We ran PBEsol on a neutral Cs vacancy defect in Cs2SnHg2Te4 (space group P-1) (36 atoms per supercell, pure elements as reference) and found that its E_f is 2.46 eV.